Relaxed structures from a DFT study of the aqueous cleavage of the Si-N bond of Si(NHSiH3)(NH2)2-NHSiH3 (a cluster model of silicon nitride) by H2F3⁻; 3 further explicit waters

They can include metastable forms and fragments. Learned potentials proposed many of the starting structures.

The reactants' complex (3 F, 20 H, 4 N, 3 O and 3 Si atoms, charge -1, singlet), relaxed in B3LYP-D4 in a continuum of water:
33
pbc="F F F"
N -0.036 -1.568 -0.888
Si -1.448 -0.574 -0.292
N -2.348 -1.494 0.803
N -0.748 0.782 0.454
Si -1.303 1.6 1.878
N -2.36 -0.141 -1.664
Si -2.654 1.471 -2.238
F 1.493 -2.501 1.016
F 1.598 1.955 -0.921
F 1.913 0.042 -2.136
O 3.174 1.073 1.197
O 3.472 -1.301 -0.264
O 1.685 -0.671 2.91
H -0.34 -2.353 -1.478
H 0.544 -1.984 -0.089
H -1.937 -1.957 1.611
H -3.26 -1.874 0.563
H 0.063 1.218 -0.003
H -1.289 0.724 3.074
H -0.395 2.75 2.105
H -2.691 2.107 1.721
H -2.77 -0.89 -2.225
H -3.516 1.358 -3.44
H -1.397 2.17 -2.608
H -3.343 2.304 -1.22
H 0.63 -1.006 -1.458
H 1.758 1.041 -1.535
H 2.596 1.525 0.549
H 3.417 0.242 0.726
H 2.996 -0.895 -1.017
H 2.768 -1.806 0.223
H 2.146 0.038 2.416
H 1.578 -1.386 2.231

The products' complex (3 F, 20 H, 4 N, 3 O and 3 Si atoms, charge -1, singlet), relaxed in B3LYP-D4 in a continuum of water:
33
pbc="F F F"
N 0.587 -0.425 0.744
Si -0.884 0.666 1.044
N -0.538 2.205 1.755
N -2.39 -0.021 0.558
Si -3.415 -1.069 1.467
N -0.106 -2.157 -1.526
Si -0.599 -1.216 -2.906
F 3.017 0.781 0.141
F -0.617 1.313 -0.543
F -1.04 -0.05 2.609
O 2.335 2.297 2.228
O 3.566 -1.277 -1.375
O 1.752 2.363 -1.552
H 0.386 -1.056 -0.071
H 3.362 -0.499 -0.79
H -0.863 2.38 2.703
H -0.638 3.039 1.18
H -2.67 0.151 -0.406
H -4.564 -1.425 0.591
H -3.963 -0.441 2.698
H -2.753 -2.337 1.876
H -0.828 -2.755 -1.119
H 0.437 -0.192 -3.172
H -0.775 -2.017 -4.151
H -1.896 -0.58 -2.583
H 2.67 1.751 1.476
H 1.467 0.086 0.509
H 2.918 -1.949 -1.118
H 0.737 -2.722 -1.65
H 0.846 2.095 -1.308
H 1.357 2.285 2.098
H 0.796 -1.025 1.546
H 2.304 1.802 -0.951

An intermediate (3 F, 20 H, 4 N, 3 O and 3 Si atoms, charge -1, singlet), relaxed in B3LYP-D4 in a continuum of water:
33
pbc="F F F"
N 1.102 -0.07 -0.981
Si 0.326 -0.59 0.733
N 0.304 1.22 1.146
N -1.072 -1.228 -0.041
Si -2.473 -1.877 0.732
N 1.77 -1.416 1.185
Si 2.076 -2.211 2.691
F 2.493 2.156 -0.024
F -0.674 1.499 -2.487
F -0.364 -0.912 2.287
O -1.642 -0.841 -3.119
O -1.926 2.262 -0.354
O 1.287 3.314 -2.055
H 0.439 0.461 -1.581
H -1.488 2.004 -1.214
H -0.513 1.689 0.697
H 1.176 1.704 0.789
H -1.137 -1.19 -1.061
H -2.187 -3.073 1.566
H -3.406 -2.292 -0.351
H -3.189 -0.896 1.59
H 2.532 -1.47 0.512
H 3.442 -2.792 2.598
H 2.052 -1.29 3.856
H 1.128 -3.32 2.975
H -2.607 -0.802 -3.043
H 1.906 0.564 -0.828
H -2.002 3.227 -0.387
H -1.329 0.081 -2.917
H 1.766 2.905 -1.285
H 0.226 1.381 2.154
H 1.422 -0.875 -1.527
H 0.563 2.677 -2.255

An intermediate (3 F, 20 H, 4 N, 3 O and 3 Si atoms, charge -1, singlet), relaxed in B3LYP-D4 in a continuum of water:
33
pbc="F F F"
N 1.189 -0.598 -0.566
Si -0.771 -0.648 -0.211
N -0.746 1.319 0.062
N -2.558 -0.669 -0.093
Si -3.693 -0.378 -1.334
N -0.415 -0.874 1.563
Si -0.013 -2.394 2.267
F 1.947 2.118 -0.248
F -0.881 -0.25 -1.909
F -0.59 -2.321 -0.575
O 1.758 1.001 2.291
O 4.449 1.484 -0.689
O 0.934 1.94 -2.793
H 1.384 -0.931 -1.513
H 4.721 0.966 0.083
H -1.326 1.773 -0.646
H 0.185 1.766 0.017
H -2.933 -1.082 0.758
H -3.641 -1.32 -2.493
H -3.574 0.988 -1.92
H -5.065 -0.494 -0.761
H -1.053 -0.342 2.159
H -1.038 -3.47 2.139
H 1.247 -2.912 1.674
H 0.213 -2.2 3.727
H 1.906 1.478 1.447
H 1.617 0.338 -0.483
H 3.504 1.731 -0.506
H 1.056 0.342 2.076
H 1.349 2.071 -1.91
H -1.154 1.562 0.967
H 1.698 -1.214 0.071
H 0.294 1.22 -2.652

An intermediate (3 F, 20 H, 4 N, 3 O and 3 Si atoms, charge -1, singlet), relaxed in B3LYP-D4 in a continuum of water:
33
pbc="F F F"
N -0.915 -0.398 1.164
Si 0.221 -1.255 -0.26
N -1.123 -1.031 -1.367
N 0.353 -2.689 0.722
Si 1.231 -4.115 0.316
N 1.368 0.036 -0.096
Si 2.803 0.237 -1.022
F 0.766 2.67 1.219
F 1.187 -1.991 -1.499
F 0.578 3.336 -0.967
O -3.263 2.121 0.071
O -1.643 2.704 2.3
O -1.396 1.707 -1.97
H -0.4 -0.258 2.038
H 1.144 0.835 0.501
H -2.07 -1.116 -1
H -1.065 -1.564 -2.233
H -0.099 -2.709 1.633
H 1.074 -5.063 1.454
H 0.729 -4.8 -0.905
H 2.688 -3.891 0.123
H 0.678 3.031 0.072
H 3.47 1.479 -0.544
H 3.776 -0.876 -0.857
H 2.576 0.397 -2.485
H -1.742 -0.956 1.4
H -1.262 0.523 0.879
H -2.717 2.352 0.854
H -2.612 1.994 -0.658
H -1.792 3.605 2.624
H -0.725 2.714 1.927
H -1.195 0.749 -1.787
H -0.625 2.22 -1.647

An intermediate (3 F, 20 H, 4 N, 3 O and 3 Si atoms, charge -1, singlet), relaxed in B3LYP-D4 in a continuum of water:
33
pbc="F F F"
N 0.486 -1.935 -1.693
Si 0.662 -0.078 -1.149
N 1.062 1.764 -0.663
N -1.097 0.141 -0.999
Si -2.163 0.757 -2.184
N 0.822 -0.621 0.692
Si 2.432 -0.76 1.445
F -0.452 -3.018 0.624
F 0.61 0.392 -2.792
F 2.369 -0.295 -1.295
O -2.325 -1.566 1.844
O -0.904 0.644 2.4
O -0.839 2.908 1.218
H -0.136 -2.008 -2.502
H -0.873 2.029 1.76
H 2.011 1.904 -0.308
H 0.403 2.17 0.029
H -1.535 -0.107 -0.115
H -1.812 2.127 -2.656
H -2.267 -0.083 -3.413
H -3.526 0.831 -1.59
H 0.362 -1.565 0.763
H 3.163 0.517 1.305
H 2.207 -1.03 2.886
H 3.176 -1.889 0.852
H 0.197 -0.035 1.335
H 1.375 -2.365 -1.959
H -0.541 0.656 3.297
H -1.811 -0.744 2.092
H -1.662 -2.144 1.39
H 0.987 2.348 -1.5
H 0.069 -2.51 -0.926
H -0.448 3.563 1.814

An intermediate (3 F, 20 H, 4 N, 3 O and 3 Si atoms, charge -1, singlet), relaxed in B3LYP-D4 in a continuum of water:
33
pbc="F F F"
N -0.919 -1.906 0.203
Si 0.371 -0.672 1.07
N 1.661 0.38 1.795
N -0.967 0.539 1.336
Si -2.003 0.497 2.713
N 0.713 0.097 -0.743
Si 2.214 -0.411 -1.581
F -1.323 -0.873 -2.376
F 1.547 -1.872 0.64
F -0.006 -1.537 2.509
O -0.293 -0.193 -4.654
O 2.09 2.627 0.345
O -2.82 0.727 -0.882
H -0.563 -2.864 0.222
H 1.561 3.323 0.76
H 2.547 -0.108 1.937
H 1.382 0.733 2.711
H -0.667 1.493 1.124
H -1.334 0.59 4.043
H -2.941 1.652 2.634
H -2.814 -0.748 2.709
H 0.733 1.119 -0.637
H 2.383 0.498 -2.742
H 2.043 -1.79 -2.076
H 3.379 -0.266 -0.689
H 0.368 0.483 -4.446
H -1.809 -1.915 0.706
H 1.954 1.807 0.936
H -0.083 -0.11 -1.381
H -2.226 0.667 -0.094
H -0.687 -0.444 -3.772
H -1.138 -1.678 -0.783
H -2.353 0.155 -1.539
